| Compound | Case | Method | Remark | Result |
|---|---|---|---|---|
| gaseous SnH2(iPr) | name: dihydrido(isopropyl)tin | CCSD(T)//ωB97X-D3(BJ) | not checked against measurements | vertical IE 7.65 eV; AIE 6.95 eV; VEA 1.23 eV; adiabatic electron affinity (EA_a) 1.83 eV; anion vertical electron detachment energy (VEDE) 2.23 eV |
| gaseous NiF | name: nickel monofluoride | CCSD(T)//ωB97X-D3(BJ) | not checked against measurements | vertical IE 9.40 eV; AIE 9.23 eV |
| gaseous GaMe(NCO) | name: (isocyanato)(methyl)gallium | ωB97M-V//ωB97X-D3(BJ) | not checked against measurements | vertical IE 8.01 eV; AIE 6.89 eV; VEA 1.43 eV; adiabatic electron affinity (EA_a) 1.97 eV; anion vertical electron detachment energy (VEDE) 2.35 eV |
| gaseous CHF2O | name: difluoromethoxy radical | PBE0-D3(BJ)//ωB97X-D3(BJ) | not checked against measurements | vertical IE 13.02 eV; IP_ad (cation rearranges during geometry optimization) 7.40 eV; VEA 2.93 eV; anion vertical electron detachment energy (VEDE) 4.24 eV |
| gaseous WCl5(SMe) | name: pentachloro(methanethiolato)tungsten | ωB97M-V//ωB97X-D3(BJ) | not checked against measurements | vertical IE 9.55 eV; IP_ad (cation rearranges during geometry optimization) 8.36 eV |
| gaseous CrMe | name: methylchromium | ωB97M-V//ωB97X-D3(BJ) | not checked against measurements | vertical IE 7.20 eV; AIE 7.16 eV; VEA 0.49 eV; adiabatic electron affinity (EA_a) 0.52 eV; anion vertical electron detachment energy (VEDE) 0.52 eV |
| gaseous H2S | name: hydrogen sulfide | PBE0-D3(BJ)//ωB97X-D3(BJ) | - | vertical IE 10.34 eV |
| gaseous Zn(allyl) | name: (allyl)zinc | ωB97M-V//ωB97X-D3(BJ) | not checked against measurements | vertical IE 7.06 eV; AIE 7.01 eV; VEA 1.04 eV; adiabatic electron affinity (EA_a) 1.18 eV; anion vertical electron detachment energy (VEDE) 1.27 eV |
| gaseous GaBr3(SMe2) | name: tribromo(dimethyl sulfide)gallium | PBE0-D3(BJ)//ωB97X-D3(BJ) | not checked against measurements | vertical IE 9.54 eV; AIE 9.13 eV; EA_ad (anion is a loosely bound fragment complex) 1.19 eV; vertical photodetachment energy of the anion (loosely associated fragments) 3.38 eV |
| gaseous C5F12 | name: perfluoropentane | r²SCAN-D4//ωB97X-D3(BJ) | this method's mean absolute error is over its lab check's limit | vertical IE 11.57 eV |
| gaseous GaCp | name: (cyclopentadienyl)gallium | r²SCAN-D4//ωB97X-D3(BJ) | not checked against measurements | vertical IE 8.79 eV; AIE 8.22 eV |
| gaseous HfCl3(OCH2CF3) | name: trichloro(2,2,2-trifluoroethoxo)hafnium | r²SCAN-D4//ωB97X-D3(BJ) | not checked against measurements | vertical IE 10.73 eV; IP_ad (cation rearranges during geometry optimization) 10.42 eV; VEA 0.21 eV; adiabatic electron affinity (EA_a) 0.93 eV; anion vertical electron detachment energy (VEDE) 2.49 eV |
| gaseous MoF4(OH) | name: tetrafluoro(hydroxo)molybdenum | ωB97M-V//ωB97X-D3(BJ) | not checked against measurements | vertical IE 10.26 eV; VEA 2.31 eV; adiabatic electron affinity (EA_a) 3.00 eV; anion vertical electron detachment energy (VEDE) 3.62 eV |
| gaseous BCl2(NH2) | name: aminodichloroborane | r²SCAN-D4//ωB97X-D3(BJ) | this method's mean absolute error is over its lab check's limit | vertical IE 10.56 eV |
| gaseous SiI(NMe2)2 | name: bis(dimethylamido)iodosilicon | r²SCAN-D4//ωB97X-D3(BJ) | not checked against measurements | vertical IE 6.92 eV; AIE 5.87 eV; VEA 0.78 eV; adiabatic electron affinity (EA_a) 1.78 eV; anion vertical electron detachment energy (VEDE) 2.54 eV |
| gaseous GeClI | name: chloroiodogermylene | ωB97M-V//ωB97X-D3(BJ) | - | vertical IE 9.51 eV |
| gaseous GaH2(NEt2) | name: (diethylamido)dihydridogallium | PBE0-D3(BJ)//ωB97X-D3(BJ) | - | vertical IE 8.00 eV |
| gaseous SnF3 | name: tin trifluoride | PBE0-D3(BJ)//ωB97X-D3(BJ) | not checked against measurements | vertical IE 11.20 eV; AIE 10.16 eV; VEA 3.42 eV; adiabatic electron affinity (EA_a) 4.02 eV; anion vertical electron detachment energy (VEDE) 4.48 eV |
| gaseous ZrCpBr3 | name: tribromo(cyclopentadienyl)zirconium | ωB97M-V//ωB97X-D3(BJ) | not checked against measurements | vertical IE 9.60 eV; AIE 9.23 eV; VEA 0.96 eV; adiabatic electron affinity (EA_a) 1.44 eV; anion vertical electron detachment energy (VEDE) 1.71 eV |
| gaseous Ir(acac)(C4H6) | name: (acetylacetonato)(butadiene)iridium | ωB97M-V//ωB97X-D3(BJ) | not checked against measurements | vertical IE 7.15 eV; AIE 6.94 eV; adiabatic electron affinity (EA_a) 0.12 eV; anion vertical electron detachment energy (VEDE) 0.36 eV |
| gaseous CrCl2 | name: chromium dichloride | B2GP-PLYP-D3(BJ)//ωB97X-D3(BJ) | not checked against measurements; spin-contaminated | vertical IE 10.20 eV |
| gaseous Ru(MeCp) | name: (methylcyclopentadienyl)ruthenium | B2GP-PLYP-D3(BJ)//ωB97X-D3(BJ) | - | vertical IE 5.47 eV |
| gaseous RuCl | name: ruthenium monochloride | r²SCAN-D4//ωB97X-D3(BJ) | not checked against measurements; includes a large, rough spin-orbit shift | vertical IE 8.16 eV; AIE 8.05 eV; adiabatic electron affinity (EA_a) 1.51 eV |
| gaseous ZrCl(NH2)2 | name: diamidochlorozirconium | ωB97M-V//ωB97X-D3(BJ) | not checked against measurements | vertical IE 6.52 eV; AIE 6.42 eV; VEA 0.30 eV; adiabatic electron affinity (EA_a) 0.47 eV; anion vertical electron detachment energy (VEDE) 0.57 eV |
| gaseous Al(NEtMe2) | name: (ethyldimethylamine)aluminium | CCSD(T)//ωB97X-D3(BJ) | not checked against measurements | vertical IE 4.65 eV; AIE 4.58 eV |
| gaseous Mo(CO)5(CNMe) | name: pentacarbonyl(methyl isocyanide)molybdenum | PBE0-D3(BJ)//ωB97X-D3(BJ) | - | vertical IE 7.81 eV |
| gaseous SiH(OH)2 | name: hydridodihydroxosilicon | B2GP-PLYP-D3(BJ)//ωB97X-D3(BJ) | not checked against measurements | vertical IE 8.13 eV; AIE 6.79 eV; VEA 0.34 eV; adiabatic electron affinity (EA_a) 1.01 eV; anion vertical electron detachment energy (VEDE) 1.77 eV |
| gaseous NbF5(CO) | name: carbonylpentafluoroniobium | PBE0-D3(BJ)//ωB97X-D3(BJ) | not checked against measurements | vertical IE 13.83 eV; IP_ad (cation rearranges during geometry optimization) 11.51 eV; VEA 1.04 eV; adiabatic electron affinity (EA_a) 2.18 eV; anion vertical electron detachment energy (VEDE) 3.05 eV |
| gaseous ZnEt(OiPr) | name: ethyl(isopropoxo)zinc | PBE0-D3(BJ)//ωB97X-D3(BJ) | not checked against measurements | vertical IE 8.93 eV; AIE 8.56 eV |
| gaseous OsBr | name: osmium monobromide | CCSD(T)//ωB97X-D3(BJ) | not checked against measurements; includes a large, rough spin-orbit shift | vertical IE 8.41 eV; AIE 8.42 eV; VEA 1.74 eV; adiabatic electron affinity (EA_a) 1.97 eV |
| gaseous Pt(CO)2 | name: dicarbonylplatinum | r²SCAN-D4//ωB97X-D3(BJ) | not checked against measurements | vertical IE 9.14 eV; VEA 0.96 eV; adiabatic electron affinity (EA_a) 1.19 eV; anion vertical electron detachment energy (VEDE) 1.23 eV |
| gaseous WBr3 | name: tungsten tribromide | PBE0-D3(BJ)//ωB97X-D3(BJ) | not checked against measurements | vertical IE 8.13 eV; VEA 1.65 eV; adiabatic electron affinity (EA_a) 2.02 eV; anion vertical electron detachment energy (VEDE) 2.63 eV |